First-principles data

1. low-cristobalite SiO2(101) carrying 4.9 surface-bound OCH3 species per nm², MoOCl4 adsorbed, 1.63 nm² cell: transition-state theory on r2SCAN+rVV10 (remark: not checked against measurements) Arrhenius activation energy for molecular desorption (250 °C) 0.62 eV, log10 of the frequency factor for molecular desorption in s⁻¹ at 250 °C 17.3, common logarithm of k_des in s⁻¹ for the molecularly adsorbed species leaving intact at 150 °C 10.0, common logarithm of k_des in s⁻¹ for the molecularly adsorbed species leaving intact at 250 °C 11.4, common logarithm of k_des in s⁻¹ for the molecularly adsorbed species leaving intact at 350 °C 12.3, common logarithm of k_des in s⁻¹ for the molecularly adsorbed species leaving intact at 450 °C 13.0
2. amorphous Al2O3 surface with an OH density of 7.2 nm⁻², MoO2Cl2 adsorbed on a full inhibitor layer of pinacolborane (bound by HBpin + H* → BC6H12O2* + H2; 2.7 per nm²), 1.11 nm² cell: HSE06-D3(BJ)//r2SCAN+rVV10 (remark: not checked against measurements; one patch of a glass that a learned potential made; the slab has a lower form) energy change on adsorption of the intact molecule (negative if bound) -0.71 eV